First-principles data

- AuGa₆La in P4/mmm, -2% (100) biaxial strain: PET-OMat-S (machine-learned potential) E_strain 4.776 meV atom⁻¹, direction-averaged in-plane stress σ_ip (positive for tension) -2.026 GPa
- BaCdOPo in P6₃mc, +2.25% (101̄0) biaxial strain: vdW-DF2 E_strain 5.348 meV atom⁻¹, direction-averaged in-plane stress σ_ip (positive for tension) 1.148 GPa
- CsSiS3 in P-1, -1.5% uniaxial strain along [100]: PET-OMat-S (machine-learned potential) E_strain 1.412 meV atom⁻¹, uniaxial stress (+ tensile, − compressive) -1.031 GPa
- Fe2CrCSn in P4/mmm, +3% uniaxial strain along [001], other dimensions held: HSE06 (remark: doubtful) E_strain 3.703 meV atom⁻¹, uniaxial stress (+ tensile, − compressive) 3.082 GPa
- Ta4Nb4MnFe in Cmmm, +2.4% uniaxial strain along [010]: MACE-MPA-0 (machine-learned potential) E_strain 6.409 meV atom⁻¹, uniaxial stress (+ tensile, − compressive) 5.277 GPa
- rock-salt NaBr in Fm-3m, +2.25% shear strain between [110] and [001]: PBEsol E_strain 0.381 meV atom⁻¹, shear stress component 0.207 GPa
- CrMo₃Ru₂ in R3̄m, +2.4% biaxial strain in (112̄0), no Poisson relaxation: r2SCAN+SOC E_strain 29.87 meV atom⁻¹, direction-averaged in-plane stress σ_ip (positive for tension) 12.79 GPa
- Al₃AsP₂ in P3m1, ε = +1.5% along [11̄00], all other strain components zero: WC E_strain 2.165 meV atom⁻¹, uniaxial stress (+ tensile, − compressive) 2.179 GPa
- AlN in Fm3̄m, -0.5% (111) biaxial strain: r2SCAN E_strain 1.094 meV atom⁻¹, direction-averaged in-plane stress σ_ip (positive for tension) -3.959 GPa
- 2H-Te₂W in P6₃/mmc, under uniaxial strain of +1% in the [0001] direction: r2SCAN+rVV10 E_strain 0.272 meV atom⁻¹, uniaxial stress (+ tensile, − compressive) 0.386 GPa
- Li₇O₆Ta in R3, under uniaxial strain of +1.2% in the [0001] direction: AM05 E_strain 0.520 meV atom⁻¹, uniaxial stress (+ tensile, − compressive) 1.665 GPa
- H₄KPd₂Rb₃ in Amm2, ε = -2.4% along [010], all other strain components zero: PBEsol E_strain 1.610 meV atom⁻¹, uniaxial stress (+ tensile, − compressive) -1.007 GPa
- ordered MgSe₀.₅Te₀.₅ in P3m1, -1.5% biaxial strain in (0001), no Poisson relaxation: LDA E_strain 4.285 meV atom⁻¹, direction-averaged in-plane stress σ_ip (positive for tension) -1.589 GPa
- Mg2SiO4 in P-3m1, +2.4% uniaxial strain along [1-100]: rigid-ion Morse (force field) E_strain 1.768 meV atom⁻¹, uniaxial stress (+ tensile, − compressive) 2.096 GPa
- CaNiP₂Pd in I4̄m2, ε = +3.6% along [001], all other strain components zero: PET-OMat-S (machine-learned potential) E_strain 11.73 meV atom⁻¹, uniaxial stress (+ tensile, − compressive) 6.367 GPa
- ordered Mg₀.₄Zn₀.₆O in I4̄m2, -3% (001) biaxial strain: r2SCAN E_strain 8.551 meV atom⁻¹, direction-averaged in-plane stress σ_ip (positive for tension) -3.867 GPa
- AlLa₃O in Pm3̄m, shear strain of +2.25% between the [110] and [001] directions: PET-MAD-S 1.6 (machine-learned potential) E_strain 1.646 meV atom⁻¹, shear stress component 0.912 GPa
- ClNa, +2.4% biaxial strain in (110), no Poisson relaxation: WC E_strain 3.658 meV atom⁻¹, direction-averaged in-plane stress σ_ip (positive for tension) 1.289 GPa
- B2NP in I-42d, +2% uniaxial strain along [100], other dimensions held: PET-OMAD-S (machine-learned potential) E_strain 4.855 meV atom⁻¹, uniaxial stress (+ tensile, − compressive) 9.198 GPa
- Hg₂SeTe₂Zn in Imm2, under uniaxial strain of -1.2% in the [100] direction: CAM-B3LYP E_strain 0.825 meV atom⁻¹, uniaxial stress (+ tensile, − compressive) -0.699 GPa
- In₂NbO₈Ta in P2, -1.5% (010) biaxial strain: r2SCAN E_strain 5.159 meV atom⁻¹, direction-averaged in-plane stress σ_ip (positive for tension) -4.569 GPa
- IrLu in P6₃/mmc, under uniaxial strain of -2.4% in the [0001] direction: AM05 (remark: doubtful) E_strain 4.517 meV atom⁻¹
- 8H-SiC in P63mc, +1.5% uniaxial strain along [1-100]: r2SCAN E_strain 3.533 meV atom⁻¹, uniaxial stress (+ tensile, − compressive) 7.275 GPa
- ordered ZnS₀.₅Se₀.₅ in P3m1, +1% biaxial strain in (0001), no Poisson relaxation: Stillinger-Weber (force field) E_strain 2.430 meV atom⁻¹, direction-averaged in-plane stress σ_ip (positive for tension) 1.752 GPa
- CN₄Si₂ in Aea2, +0.5% (001) biaxial strain: GFN1-xTB (tight binding) E_strain 0.728 meV atom⁻¹, direction-averaged in-plane stress σ_ip (positive for tension) 1.618 GPa
- CaO, under uniaxial strain of +1.6% in the [110] direction: r2SCAN+D3(BJ) E_strain 2.134 meV atom⁻¹, uniaxial stress (+ tensile, − compressive) 3.124 GPa
- Ca₂O₇V₂ in P1̄, under uniaxial strain of +3% in the [010] direction: r2SCAN E_strain 4.304 meV atom⁻¹, uniaxial stress (+ tensile, − compressive) 3.460 GPa
- C₂Cr₂Sr in I4/mmm, -1% (001) biaxial strain: HSE06 (remark: doubtful) E_strain 2.725 meV atom⁻¹, direction-averaged in-plane stress σ_ip (positive for tension) -3.003 GPa
- ordered Mg₀.₅Cd₀.₅O in R3̄m, -1% (0001) biaxial strain: mBEEF E_strain 2.260 meV atom⁻¹, direction-averaged in-plane stress σ_ip (positive for tension) -2.997 GPa
- S₂TeZn₃ in P3m1, -1.5% biaxial strain in (0001), no Poisson relaxation: r2SCAN E_strain 5.410 meV atom⁻¹, direction-averaged in-plane stress σ_ip (positive for tension) -2.517 GPa
- orthorhombic tridymite (O₂Si) in C222₁, -0.5% (001) biaxial strain: Tersoff (force field) E_strain 0.348 meV atom⁻¹, direction-averaged in-plane stress σ_ip (positive for tension) -0.711 GPa
- PbSSeSn in P2/m, +1.6% (010) biaxial strain: HSE06 E_strain 5.461 meV atom⁻¹, direction-averaged in-plane stress σ_ip (positive for tension) 1.836 GPa